Simulation summary

- wurtzite ZnSe in P63mc: TPSS calculated smallest direct gap 1.461 eV [lab value: band gap 2.83 eV (wurtzite)]
- HfZrO4 in P-4m2, +1.2% biaxial strain in the (001) plane: HSE06 calculated band gap 5.7 eV